[HSE] N_i point defect near the SiO2-on-Si3N4 interface, 1.1 Å deep in a-SiO2 from interface 2, 1 N + 1 Si bonded in charge state +1, 3 Si bonded in charge state -3 (remark: one site in one model; shallow levels aren't counted; includes a wider rearrangement of the stack; the defect moves or rebonds away from this site; its depth differs with its charge): stable charge with the Fermi level at the VBM of amorphous Si3N4 = 1 e, stable charge with the Fermi level at the CBM of amorphous Si3N4 = -3 e
[DFT-LDA] a bilayer of HfSSe (S-Hf-Se from the bottom) on HfSe2 midway between AbC AcB and AbC BaC stacking, sites lettered from the bottom, anions in capitals, strained to a common lattice (remark: not checked against measurements; rough, as the gap is nearly or fully closed): energy relative to AbC AcB stacking = 10.18 meV per unit cell, interlayer spacing between the facing atomic planes = 3.026 Å, electrostatic potential step (vacuum above minus below) = -54.5 mV
[HSE06-D3//r2SCAN+rVV10] CF2 adsorbed on bare rutile GeO2(110), coverage 0.93 per nm², intact (remark: not checked against measurements; depends on the slab's thickness): adsorption energy (negative if bound) = -2.11 eV
[B3LYP-D4/C-PCM with no outer waters] [Al(C2H4NO2)(H2O)4]²⁺(aq), octahedral, singlet, ligand bound by 1 amine N and 1 carboxyl O; ligand, in any protonation state: glycinate: O-H bond length of the most positive H = 0.973 Å, zero-point energy = 454.6 kJ/mol, coordination number of Al = 6
[PBEsol ΔSCF on r2SCAN+rVV10 geometries] hydroxylated h-La2O3(0001) with 10.0 OH nm⁻², C atom (in C2H6AlO; bonded to 2 H, C and Al) of the adsorbed product of the step O-AlEt2* + H2O → O-AlEt(OH)* + C2H6 (earlier: AlEt3 monomer binds at O-H and loses Et as C2H6), θ = 0.83 nm⁻² (remark: not checked against measurements; one of several forms of this termination; the surface is metastable, as it has a lower form; the product may have lower forms; a little less sure, as it converged slowly): core-level C 1s binding-energy shift (relative to C bonded to 2 H, C and Al in gaseous AlEt3) = -1.54 eV
[HSE06//r2SCAN+rVV10] TiO2(001) (anatase, initially bare) after HF adsorption to a surface coverage of 3.1 per square nanometer, reaction HF(g) → HF(surface, split or whole), surface area of 1.28 nm² per cell (remark: not checked against measurements; a rebuilt layer, which a real surface needn't reach; the starting surface has a lower form): mean reaction energy (from zero up to this coverage) = -2.12 eV, mean reaction energy (from 1.6 per nm² up to this coverage) = -1.65 eV
[r²SCAN] amorphous Ga-Zn-O with Ga:Zn = 1:2, Ga atom (bonded to 4 O; 3.89 Å from the defect) at an O vacancy holding two H (charge 0; as two H on metals; the missing O was bonded to 1 Ga and 3 Zn; nearest metals Ga at 1.7 Å, Zn at 2.2 Å, Zn at 2.4 Å, Zn at 2.5 Å and Zn at 3.3 Å) (remark: such values missed their lab check; a learned potential made the glass; includes a lasting rearrangement of the glass): quadrupole coupling C_Q of ⁷¹Ga = 14.7 MHz, field-gradient asymmetry η = 0.87
[HSE06-D3(BJ)//r2SCAN+rVV10 with a ωB97M-V cluster correction] α-cristobalite SiO2(101) with a single-silanol density of 4.9 nm⁻², reaction O-SiH(NMe2)2* + H2O → O-Si(NMe2)2(OH)* + H2 (co-reactant's ligand exchange; following O-H* + SiH(NMe2)3 → O-SiH(NMe2)2* + HNMe2; the grafted Si is bonded to one O of the surface), in-plane supercell area of 1.63 nm² (remark: not checked against measurements): adsorption energy before reaction (negative if bound) = -0.68 eV, reaction energy (from the separated reactants to the separated products) = -1.06 eV, reaction energy (from the separated reactants to the adsorbed products, before desorption) = -0.68 eV